DFT results

Calculations on the reaction O-Zr(NMe2)3* + N2H4 → O-Zr(NMe2)2(NHNH2)* + HNMe2 (co-reactant's ligand exchange; following O-H* + Zr(NMe2)4 → O-Zr(NMe2)3* + HNMe2; the grafted Zr is bonded to one O and one OH of the surface) on α-cristobalite SiO2(101) with 4.9 single silanols per nm² (1.63 nm² cell) with HSE06-D3(BJ)//r²SCAN+rVV10 (remark: the starting surface has a lower form) yield a computed thin-slab Eg including surface states prior to reaction of 4.57 eV, an energy of the slab's highest occupied state with respect to vacuum prior to reaction of -5.62 eV, a vacuum-aligned lowest empty level of the slab before the surface reaction of -1.05 eV and a computed E_LUMO − E_HOMO of the thin slab in the TS configuration (surface states counted) of 4.23 eV.

Calculations on the etch step (*Si)2(*SiH)Si• + HBr(g) → (*Si)2(*SiH)SiBr + H(g) (the dangling bond taking Br from HBr) on Si(100)-2×1 with the dangling bond of every dimer atom saturated by one H (1.18 nm² surface cell) with r²SCAN+rVV10 (remark: its k-points omit Γ, so the gap may be too wide) yield a computed Eg of the thin slab before reaction, surface states included of 1.12 eV, a computed thin-slab energy gap at the reaction saddle point, taking surface states into account of 1.56 eV and a computed band gap Eg of the thin slab after reaction (surface states included, any gas-phase product removed) of 1.67 eV.